Simulation summary

| Compound | Case | Functional | Remark | Result |
|---|---|---|---|---|
| Si vacancy-2H complex in the near-interface region of SiO$_2$ on strained Si$_{0.75}$Ge$_{0.25}$(001) matched to Si | 3.5 Å deep in Si$_{0.75}$Ge$_{0.25}$, measured from interface 1 | DFT-HSE06 | one site in one model | net spin magnetic moment in charge state -2 0.00 Bohr magnetons |
| near-interface As vacancy at Al$_2$O$_3$ on As-terminated In$_{0.5}$Ga$_{0.5}$As(001) | 3.8 Å deep in In$_{0.5}$Ga$_{0.5}$As, measured from interface 1 (upper As-terminated (001) face of In$_{0.5}$Ga$_{0.5}$As against Al$_2$O$_3$), 2 Ga + 2 In neighbours | DFT-HSE06 | one site in one model | net spin magnetic moment in charge state +1 0.00 Bohr magnetons; smallest In-In interatomic distance across the vacant site (charge state +1) 3.34 Å |
| V_Ga near the SiO$_2$/GaN interface on the polar faces of GaN | 6.0 Å into GaN from interface 1, Ga-polarity (0001) face of GaN touching SiO$_2$, 4 bonds to N | DFT-HSE06 | one site in one model | net spin magnetic moment in charge state -3 0.00 Bohr magnetons; smallest N-N interatomic distance across the vacant site (charge state -3) 3.41 Å |
| O-vacancy center plus extra Cl in the near-interface region of the HfSiO$_4$/Si(001) structure | in amorphous HfSiO$_4$, 0.4 Å from interface 1, where the upper (001) face of Si meets HfSiO$_4$ | DFT-HSE06 | one site in one model | net spin magnetic moment in charge state +1 0.00 Bohr magnetons; length of the shortest bond formed by the Cl atom, with Si, charge state +1 2.190 Å; IAO charge on the chlorine atom (q = +1) -0.16 e |
| interstitial H near the interface of amorphous Al2O3 on SnO(001) | 0.0 Å into the SnO from interface 1, bonded to 1 O at charge +1, bonded to 1 Sn at charge -1 | HSE06+D3(BJ) | one site in one model; its depth differs with its charge | net spin magnetic moment in charge state +1 0.00 Bohr magnetons; length of the shortest bond formed by the H atom, with O, charge state +1 0.975 Å; IAO charge on the hydrogen atom (q = +1) 0.42 e |
| Ga_Si defect near the interface of Si$_3$N$_4$ with the polar faces of Al$_{0.25}$Ga$_{0.75}$N | 2.8 Å into the amorphous Si3N4 from interface 2, the N face, (000-1), of Al0.25Ga0.75N against Si3N4, at a site bonded to 4 N | DFT-HSE06 | one site in one model | net spin magnetic moment in charge state -1 0.00 Bohr magnetons; length of the shortest bond formed by the Ga atom, with N, charge state -1 1.867 Å; IAO charge on the gallium atom (q = -1) 0.91 e |
| near-interface oxygen vacancy in a-ZrO$_2$/a-Al$_2$O$_3$ | 0.6 Å from interface 1 in a-ZrO$_2$, coordinated by 3 Zr | DFT-HSE06 | one site in one model | net spin magnetic moment in charge state +2 0.00 Bohr magnetons; smallest Zr-Zr interatomic distance across the vacant site (charge state +2) 3.68 Å |
| V atom occupying the Sn lattice site in an unsupported 1T-SnS$_2$ monolayer | - | DFT-HSE06 | such sites, shapes and spins missed their lab check | N_↑ − N_↓ (q = +2) 1 Bohr magnetons; shortest V–S interatomic distance at charge +2 2.24 Å; Bader charge on V (q = +2) 1.67 e; N_↑ − N_↓ (q = +1) 2 Bohr magnetons; shortest V–S interatomic distance at charge +1 2.39 Å; Bader charge on V (q = +1) 1.56 e |